DFT results

Compound & Space group & Functional & Remark & Result \\
\hline
BaCaAuSb & F-43m & DFT (PBEsol) & - & elastic constant C44 9.77 GPa; ν_VRH 0.342; longitudinal wave velocity of the polycrystalline aggregate 2.998 km/s; isotropic aggregate V_S 1.468 km/s; θ_D from elastic constants 158.9 K \\
hexagonal AlAg6Mg & P-6m2 & MACE-MPA-0 (machine-learned potential) & - & elastic constant C44 22.24 GPa; ν_VRH 0.353; longitudinal wave velocity of the polycrystalline aggregate 3.655 km/s; isotropic aggregate V_S 1.742 km/s; θ_D from elastic constants 224.5 K \\
tetragonal BeCdSi2Bi4 & I-4 & PET-OMat-S (machine-learned potential) & - & elastic constant C44 24.91 GPa; ν_VRH 0.295; longitudinal wave velocity of the polycrystalline aggregate 3.165 km/s; isotropic aggregate V_S 1.706 km/s; θ_D from elastic constants 179.6 K \\
trigonal Li2SiF6 & P-31m & PET-MAD-S 1.6 (machine-learned potential) & - & elastic constant C44 44.02 GPa; ν_VRH 0.217; longitudinal wave velocity of the polycrystalline aggregate 6.440 km/s; isotropic aggregate V_S 3.873 km/s; θ_D from elastic constants 613.8 K \\
tetragonal CoLaAs & I41md & SevenNet-l3i5 (machine-learned potential) & - & elastic constant C44 10.78 GPa; ν_VRH 0.417; longitudinal wave velocity of the polycrystalline aggregate 3.913 km/s; isotropic aggregate V_S 1.474 km/s; θ_D from elastic constants 181.4 K \\
hexagonal SnCuBa & P63/mmc & MACE-MPA-0 (machine-learned potential) & - & elastic constant C44 19.00 GPa; ν_VRH 0.320; longitudinal wave velocity of the polycrystalline aggregate 3.041 km/s; isotropic aggregate V_S 1.566 km/s; θ_D from elastic constants 167.2 K \\
tetragonal BiYO4 & I41/amd & MACE-MPA-0 (machine-learned potential) & doubtful: the cell is unstable against strain in DFT & elastic constant C44 34.40 GPa; ν_VRH 0.362; longitudinal wave velocity of the polycrystalline aggregate 4.718 km/s; isotropic aggregate V_S 2.191 km/s; θ_D from elastic constants 290.2 K \\
half-Heusler BiCoHf & - & DFT (PBEsol) & - & elastic constant C44 59.68 GPa; ν_VRH 0.279; longitudinal wave velocity of the polycrystalline aggregate 4.250 km/s; isotropic aggregate V_S 2.353 km/s; θ_D from elastic constants 292.5 K \\
tetragonal ordered CuGa0.5Al0.5Te2 & I-4 & PET-OMAD-S+D3(BJ) (machine-learned potential) & - & elastic constant C44 30.85 GPa; ν_VRH 0.339; longitudinal wave velocity of the polycrystalline aggregate 3.907 km/s; isotropic aggregate V_S 1.931 km/s; θ_D from elastic constants 217.8 K \\
tetragonal SnSi5 & I-4m2 & PET-OMAD-S (machine-learned potential) & - & elastic constant C44 45.72 GPa; ν_VRH 0.287; theoretical Vickers hardness (H_v, empirical model) 5.727 GPa; longitudinal wave velocity of the polycrystalline aggregate 6.257 km/s; isotropic aggregate V_S 3.419 km/s; θ_D from elastic constants 404.5 K \\
trigonal Al2InP2As & P3m1 & PET-MAD-S 1.6+D3(BJ) (machine-learned potential) & - & elastic constant C44 33.29 GPa; ν_VRH 0.275; theoretical Vickers hardness (H_v, empirical model) 5.764 GPa; longitudinal wave velocity of the polycrystalline aggregate 5.739 km/s; isotropic aggregate V_S 3.198 km/s; θ_D from elastic constants 374.6 K \\
rhombohedral AlZnScO4 & R3m & PET-OMAD-S (machine-learned potential) & - & elastic constant C44 58.56 GPa; ν_VRH 0.335; longitudinal wave velocity of the polycrystalline aggregate 7.788 km/s; isotropic aggregate V_S 3.878 km/s; θ_D from elastic constants 586.7 K \\
tetragonal TiZr2Al & P4/mmm & EAM (force field) & - & elastic constant C44 39.10 GPa; ν_VRH 0.382; longitudinal wave velocity of the polycrystalline aggregate 4.764 km/s; isotropic aggregate V_S 2.081 km/s; θ_D from elastic constants 254.8 K \\
HfZr3P2 & I4mm & MACE-MPA-0 (machine-learned potential) & - & elastic constant C44 79.74 GPa; ν_VRH 0.312; longitudinal wave velocity of the polycrystalline aggregate 5.929 km/s; isotropic aggregate V_S 3.096 km/s; θ_D from elastic constants 393.5 K \\
tetragonal In2AuSrGe & I4mm & PET-OMat-S (machine-learned potential) & - & elastic constant C44 23.47 GPa; ν_VRH 0.306; longitudinal wave velocity of the polycrystalline aggregate 3.272 km/s; isotropic aggregate V_S 1.729 km/s; θ_D from elastic constants 195.9 K \\
tetragonal Au5GeSb & P4/mmm & MACE-MPA-0 (machine-learned potential) & - & elastic constant C44 13.92 GPa; ν_VRH 0.459; longitudinal wave velocity of the polycrystalline aggregate 2.752 km/s; isotropic aggregate V_S 0.761 km/s; θ_D from elastic constants 95.25 K \\
KNaBaSn & F-43m & DFT (PBEsol) & - & elastic constant C44 12.20 GPa; ν_VRH 0.268; longitudinal wave velocity of the polycrystalline aggregate 2.951 km/s; isotropic aggregate V_S 1.661 km/s; θ_D from elastic constants 169.2 K \\
tetragonal GaHg2CuS4 & I-4 & DFT (PBEsol) & - & elastic constant C44 33.99 GPa; ν_VRH 0.349; longitudinal wave velocity of the polycrystalline aggregate 4.037 km/s; isotropic aggregate V_S 1.943 km/s; θ_D from elastic constants 233.6 K \\
rhombohedral Ga2In5N7 & R3m & DFT (PBEsol) & - & elastic constant C44 49.76 GPa; ν_VRH 0.320; theoretical Vickers hardness (H_v, empirical model) 8.945 GPa; longitudinal wave velocity of the polycrystalline aggregate 5.768 km/s; isotropic aggregate V_S 2.967 km/s; θ_D from elastic constants 407.5 K \\
Au2Ag2SnSb & R3m & PET-OMAD-S (machine-learned potential) & - & elastic constant C44 10.18 GPa; ν_VRH 0.459; longitudinal wave velocity of the polycrystalline aggregate 2.922 km/s; isotropic aggregate V_S 0.807 km/s; θ_D from elastic constants 97.79 K \\
tetragonal AgCu3Ca8 & P422 & DFT (PBEsol) & - & elastic constant C44 11.58 GPa; ν_VRH 0.306; longitudinal wave velocity of the polycrystalline aggregate 4.075 km/s; isotropic aggregate V_S 2.153 km/s; θ_D from elastic constants 236.1 K \\
tetragonal ZrSe & P4/nmm & PET-OMAD-S (machine-learned potential) & - & elastic constant C44 33.75 GPa; ν_VRH 0.271; longitudinal wave velocity of the polycrystalline aggregate 4.303 km/s; isotropic aggregate V_S 2.410 km/s; θ_D from elastic constants 295.7 K \\
tetragonal AlZn2CuS4 & I-42m & PET-OMAD-S (machine-learned potential) & - & elastic constant C44 47.36 GPa; ν_VRH 0.316; longitudinal wave velocity of the polycrystalline aggregate 5.687 km/s; isotropic aggregate V_S 2.948 km/s; θ_D from elastic constants 370.5 K \\
NbMo2 & P4/mmm & DFT (PBEsol) & - & elastic constant C44 79.04 GPa; Drude plasma energy ħω_p averaged over directions 7.734 eV; basal-plane Drude plasma energy ħω_p 7.870 eV; ħω_p,c 7.455 eV; direction-averaged resistivity scaling figure of merit (ρ_0λ) 7.225 10⁻¹⁶ Ω m²; bulk resistivity × MFP, basal plane 7.073 10⁻¹⁶ Ω m² \\